{"formula": "H_i in an a-HfO₂ stack between TiN(001) electrodes with 5.2 O/nm² in excess", "case": "interface 1, 6.1 Å from the electrode's outer plane, in the amorphous HfO₂ film, 8.6×10¹³ /cm²", "xc": "r2SCAN", "remark": "one site in one model; includes a wider rearrangement of the stack; only one void was searched; not checked against measurements", "formation energy at the electrode's Fermi level (against H2 molecules) [eV]": -0.36}
{"formula": "interstitial H in a stack of orthorhombic Hf0.5Zr0.5O2 between TiN(111) electrodes with 5.6 more O per nm²", "case": "8.1 Å from the electrode's outer plane at interface 1, in the orthorhombic Hf0.5Zr0.5O2, 6.3×10¹³ per cm²", "xc": "r2SCAN", "remark": "one site in one model; only one void was searched; not checked against measurements", "formation energy at the electrode's Fermi level (against H2 molecules) [eV]": 0.09}
{"formula": "interstitial F in a stack of monoclinic HfO₂(001) sandwiched between Ti₃AlC(001) electrodes", "case": "in m-HfO₂, 7.6 Å from the electrode surface plane at interface 1, areal density 7.5×10¹³ cm⁻²", "xc": "HSE06", "remark": "one site in one model; the defect moves or rebonds away from this site; run without spin; only one void was searched; not checked against measurements", "formation energy at the electrode's Fermi level (against F2 molecules) [eV]": -4.10}
{"formula": "Ti vacancy in a stack of amorphous HfO2 and amorphous SiO2 between TiN(001) electrodes with 1.7 more O per nm²", "case": "in the electrode's outer plane at interface 1 (with the amorphous HfO2), at a site bonded to 5 N + 1 O, 8.6×10¹³ per cm²", "xc": "r2SCAN", "remark": "one site in one model; not checked against measurements", "formation energy at the electrode's Fermi level (against hcp Ti) [eV]": 3.85}
{"formula": "interstitial O in a stack of amorphous Al2O3 between Mo(110) electrodes", "case": "2.1 Å from the electrode's outer plane at interface 1, 8.9×10¹³ per cm²", "xc": "r2SCAN", "remark": "one site in one model; not checked against measurements", "formation energy at the electrode's Fermi level (against O2 molecules) [eV]": -4.52}
{"formula": "substitutional N_O in the TiN(001)-electrode/a-Al₂O₃/TiN(001)-electrode stack", "case": "d = 2.1 Å from the electrode's outermost plane, interface 1, 3 Al + 1 Ti coordination, 8.6×10¹³ cm^-2", "xc": "r2SCAN", "remark": "one site in one model; includes a wider rearrangement of the stack; not checked against measurements", "formation energy at the electrode's Fermi level (against N2 molecules and O2 molecules) [eV]": 2.81}
{"formula": "O vacancy in a stack of amorphous SiO₂ sandwiched between Ru(0001) electrodes, with an excess of 1.1 O per nm²", "case": "interface #1, 3.8 Å from the electrode's outermost atomic layer, in amorphous SiO₂, CN = 2 (Si), 10.5×10¹³/cm²", "xc": "LAK", "remark": "one site in one model; not checked against measurements", "formation energy at the electrode's Fermi level (against O2 molecules) [eV]": 5.36, "scavenging energy to move this site's O into the electrode (negative if favourable) (between the electrode's inner atoms) [eV]": 6.23, "energy to move this site's O to the nearer interface (negative if favourable) [eV]": 2.29}
{"formula": "interstitial O in a stack with an a-SiO₂ dielectric, TiN(001) top and bottom electrodes and 1.7 extra O per nm²", "case": "d = 1.8 Å from the electrode's outermost plane, interface 2, 8.6×10¹³ cm^-2", "xc": "LAK", "remark": "one site in one model; not checked against measurements", "formation energy at the electrode's Fermi level (against O2 molecules) [eV]": -4.32}
{"formula": "oxygen vacancy in W(110)/a-Al₂O₃/W(110) stack", "case": "d = 1.3 Å from the electrode's outermost plane, interface 2, 1 Al + 3 W coordination, 8.8×10¹³ cm^-2", "xc": "r2SCAN", "remark": "one site in one model; not checked against measurements", "formation energy at the electrode's Fermi level (against O2 molecules) [eV]": 4.41, "scavenging energy to move this site's O into the electrode (negative if favourable) (between the electrode's inner atoms) [eV]": 4.72, "energy to move this site's O to the nearer interface (negative if favourable) [eV]": 0.07}
{"formula": "La on Zr's site in a stack of orthorhombic Hf0.5Zr0.5O2 between W(001) electrodes with 6.0 more O per nm²", "case": "8.0 Å from the electrode's outer plane at interface 1, in the orthorhombic Hf0.5Zr0.5O2, at a site bonded to 7 O, 7.5×10¹³ per cm²", "xc": "LAK", "remark": "one site in one model; not checked against measurements", "formation energy at the electrode's Fermi level (against double hcp La and hcp Zr) [eV]": 1.14}
{"formula": "an O vacancy in a stack of amorphous HfO2 between W(110) electrodes with 6.2 more O per nm²", "case": "5.6 Å from the electrode's outer plane at interface 2, in the amorphous HfO2, at a site bonded to 4 Hf, 8.8×10¹³ per cm²", "xc": "HSE06", "remark": "one site in one model; only metastable here; not checked against measurements", "formation energy at the electrode's Fermi level (against O2 molecules) [eV]": 5.87, "scavenging energy to move this site's O into the electrode (negative if favourable) (between the electrode's inner atoms) [eV]": 6.45, "energy to move this site's O to the nearer interface (negative if favourable) [eV]": 1.88}
{"formula": "interstitial O in a stack of monoclinic HfO2(010) between Mo(110) electrodes", "case": "9.8 Å from the electrode's outer plane at interface 1, in the monoclinic HfO2, 9.4×10¹³ per cm²", "xc": "r2SCAN", "remark": "one site in one model; the defect moves or rebonds away from this site; a lone defect's would differ; only one void was searched; not checked against measurements", "formation energy at the electrode's Fermi level (against O2 molecules) [eV]": -2.19}
{"formula": "H_i in an m-ZrO₂(010) stack between TiN(001) electrodes with 5.5 O/nm² in excess", "case": "in m-ZrO₂, 7.6 Å from the electrode surface plane at interface 1, areal density 9.2×10¹³ cm⁻²", "xc": "r2SCAN", "remark": "one site in one model; only one void was searched; not checked against measurements", "formation energy at the electrode's Fermi level (against H2 molecules) [eV]": 0.83}
{"formula": "a Ru vacancy in a stack of amorphous Al2O3 between Ru(0001) electrodes", "case": "in the electrode's outer plane at interface 1, at a site bonded to 1 O + 9 Ru, 10.5×10¹³ per cm²", "xc": "r2SCAN", "remark": "one site in one model; includes a wider rearrangement of the stack; not checked against measurements", "formation energy at the electrode's Fermi level (against hcp Ru) [eV]": 1.46}
{"formula": "N site occupied by O in a stack of amorphous HfO₂ between two TaN(001) contacts with an extra 4.8 O per nm²", "case": "d = 0.9 Å from the electrode's outermost plane, interface 1, 1 Hf + 5 Ta coordination, 8.0×10¹³ cm^-2", "xc": "PBEsol", "remark": "one site in one model; not checked against measurements", "formation energy at the electrode's Fermi level (against O2 molecules and N2 molecules) [eV]": -1.32}
{"formula": "interstitial oxygen in a stack of amorphous Al₂O₃ sandwiched between Pt(111) electrodes", "case": "at a depth of 3.9 Å into the electrode from interface 1, 9.9×10¹³ cm⁻²", "xc": "LAK", "remark": "one site in one model; includes a wider rearrangement of the stack; run without spin; not checked against measurements", "formation energy at the electrode's Fermi level (against O2 molecules) [eV]": 0.89}